First-principles data

We ran ωB97M-V/SMD//B3LYP-D4 with no outer waters on [Ge(H2PO4)(OH)3(H2O)](aq) (trigonal bipyramidal, singlet, ligand bound by 1 phosphoryl O, protonated at phosphoryl O ×2; ligand, in any protonation state: phosphate) and found that its Wiberg bond order from Ge to the ligand's phosphoryl O is 0.54, its minimum Ge–OH Wiberg bond order is 0.72, its max Wiberg BO for Ge–hydroxo bonds is 0.77 and its Wiberg bond index for Ge–O(aqua) is 0.33.